DFT results

crystal & symmetry & system & functional & remark & result & lab value \\
\hline
rhombohedral Li3AgH4 & No. 166 & - & SevenNet-l3i5+D3(BJ) (machine-learned potential) & without LO-TO splitting & highest optical phonon frequency at Γ 1188 1/cm & - \\
monoclinic Pb2HgZnS4 & No. 8 & - & MACE-MPA-0 (machine-learned potential) & - & formation energy from the elements -0.42 eV atom⁻¹ & - \\
trigonal InScAlN3 & No. 156 & - & r²SCAN & doubtful & reciprocal of the direction-averaged inverse hole effective mass 0.695 m0 & - \\
monoclinic K4P3Cl3 & No. 8 & - & HSE06@PBE & - & computed direct band gap 2.713 eV & - \\
monoclinic Ga2Al2GeO8 & No. 12 & at a pressure of 1.5 GPa & GGA-PBEsol & - & reciprocal of the direction-averaged inverse hole effective mass 2.901 m0 & - \\
hexagonal zirconium(III) nitride & No. 194 & (0001) plane strained biaxially by -1% & CHGNet 0.3.0 (machine-learned potential) & - & strain energy 3.057 meV per atom; direction-averaged in-plane stress σip (positive for tension) -3.580 GPa & - \\
rhombohedral magnesium silicon nitride & No. 160 & (0001) plane strained biaxially by +1.5% & HSE06@PBE & - & computed band gap Eg 2.66 eV & unstrained MgSiN2 (Pna21): band gap 5.6 eV (X-ray emission and absorption) \\
rhombohedral MgZn4S5 & No. 160 & (0001) plane strained biaxially by +1% & MACE-MPA-0 (machine-learned potential) & - & cell volume per atom 21.1 Å³ per atom & - \\